DFT results

C, Br(i) migration, diamond-cubic, charge state -1 by DFT-r2SCAN (remark: r2SCAN's barrier changed by +0.36 eV from the smaller supercell to the larger, so it may not be converged in the cell's size; not checked against measurements) => three-dimensional diffusion barrier 5.88 eV
ZnS, In(i) migration, zinc-blende, charge state +1 by RPA+ on r²SCAN's orbitals (remark: this method missed its lab check) => three-dimensional diffusion barrier 0.29 eV
ZnSe, Sb migration by the interstitial mechanism, zinc-blende, charge +1 by RPA+ on r²SCAN's orbitals (remark: this method missed its lab check) => three-dimensional diffusion barrier 0.69 eV
Pb2ZrTiO6 [I4mm, No. 107], vacancy-mediated lead self-diffusion, ion charge: 2, path: the easiest by HSE06 on a learned potential's paths => barrier height for migration 2.51 eV